Simulation summary

| compound | space group | system | theory | remark | change in unrelaxed cleavage energy per B atom with respect to the pristine crystal [eV] | maximum traction under rigid separation [GPa] | relative shift of the maximum traction from the pure-crystal value [%] |
|---|---|---|---|---|---|---|---|
| NTa | P-6m2 | (10-10) cleavage through a layer of interstitial B, WC prototype, B coverage 2.95 nm⁻², i.e. 1 B per 4 primitive in-plane cells, charge-neutral supercell, cut through an interplanar gap of 1.70 Å, one face N-terminated and the other Ta-terminated | DFT-r2SCAN | not checked against measurements; r2SCAN probably overstates the clean faces' magnetism | -2.26 | 59.1 | -6.1 |